compound	system	functional	remark	ΔEB(In 3d) with respect to the pristine-film In average [eV]
indium gallium oxide (amorphous, 2 In per 1 Ga)	In atom (with a share of the trapped electrons; neighbours O at 2.12, 2.20 and 2.26 Å; nearest metal Ga at 2.88 Å; 1.81 Å from the defect) at an O vacancy (charge 0; the missing O was bonded to 2 In and 2 Ga; nearest metals In at 1.8 Å, Ga at 1.8 Å, In at 2.1 Å, Ga at 2.3 Å and Ga at 3.7 Å)	LAK ΔSCF on r2SCAN geometries	not checked against measurements; a learned potential made the glass	-0.58
amorphous indium gallium zinc oxide with an atomic ratio of In:Ga:Zn = 10:1:1	In atom (neighbours O at 2.06, 2.08, 2.12, 2.15 and 2.49 Å; nearest metal In at 3.17 Å; 3.2 Å from the defect) at interstitial H (charge +1; as a hydroxyl; nearest metals In at 2.5 Å, In at 2.6 Å, In at 2.6 Å, In at 2.7 Å and In at 3.2 Å)	r2SCAN ΔSCF	not checked against measurements; a learned potential made the glass; without the cell's charged background, about 0.2 eV higher per unit of positive charge	0.28
amorphous In-Ga oxide (In:Ga = 1:2)	In atom (neighbours O at 2.01, 2.05, 2.10, 2.20, 2.23 and 2.59 Å; nearest metal In at 3.07 Å), defect-free, quenched sample 3	HSE06 ΔSCF on r2SCAN geometries	not checked against measurements; a learned potential made the glass	0.06
amorphous InGaZnO₄ (a-InGaZnO₄)	In atom (with a share of the trapped electrons; neighbours O at 2.17, 2.18, 2.23 and 2.28 Å; nearest metal In at 2.90 Å; 1.86 Å from the defect) at an O vacancy holding one H (charge -1; as H on metal; the missing O was bonded to 2 In and 1 Zn; nearest metals In at 1.8 Å, In at 1.9 Å, Zn at 2.2 Å, Ga at 2.8 Å and Ga at 3.0 Å)	r2SCAN ΔSCF	not checked against measurements; a learned potential made the glass; the structure isn't a minimum in HSE06; it may ionize in a larger cell; metals trap two of the electrons, and in HSE06 such forms are almost never as stable as charge +1; without the cell's charged background, about 0.2 eV higher per unit of positive charge	-0.41
amorphous indium gallium zinc oxide with an atomic ratio of In:Ga:Zn = 4:1:1	In atom (with a share of the trapped electrons; neighbours O at 2.16, 2.18, 2.19 and 2.27 Å; nearest metal In at 2.83 Å; 2.3 Å from the defect) at an O vacancy holding one H (charge -1; as H on metal; the missing O was bonded to 3 In and 1 Zn; nearest metals In at 1.9 Å, Zn at 2.2 Å, In at 2.3 Å, In at 2.5 Å and Ga at 3.2 Å)	LAK ΔSCF on r2SCAN geometries	not checked against measurements; a learned potential made the glass; it may ionize in a larger cell; metals trap two of the electrons, and in HSE06 such forms are almost never as stable as charge +1; without the cell's charged background, about 0.2 eV higher per unit of positive charge	-0.64